First-principles data

* 2H-tungsten(IV) selenide (P6₃/mmc), Bi(Se): HSE06 (remark: spin-orbit coupling matters here, and is left out; not checked against measurements) transition level above valence band (0/-1) 0.26 eV, transition level below conduction band (0/-1) 1.26 eV
* diarsenic triselenide (C2/m), B(As), Wyckoff position 4i, 6-fold coordinated by Se, average bond length 2.69 Å: HSE06 (remark: a charge may not be stable; this method missed its lab check) transition level above valence band (0/-2) 0.83 eV, transition level below conduction band (0/-2) 0.19 eV
* iron substituting for molybdenum next to one hydrogen adatom in free-standing monolayer 2H-MoS₂: rev-vdW-DF2 (remark: its spin or shape changed in this method; such values missed their lab check) transition level above valence band (+2/+1) -1.01 eV, transition level below conduction band (+2/+1) 2.74 eV, transition level relative to the vacuum level (+2/+1) -7.17 eV, transition level above valence band (+1/0) 0.51 eV, transition level below conduction band (+1/0) 1.21 eV, transition level relative to the vacuum level (+1/0) -5.65 eV
* BN (F-43m), N on B's site, in its lowest form at each charge: DD-r2SCAN (remark: not checked against measurements) transition level above valence band (+2/+1) 1.82 eV, pressure coefficient of the transition level's height above the valence band (+2/+1) 9 meV/GPa, pressure coefficient of the transition level's depth below the conduction band (+2/+1) -5 meV/GPa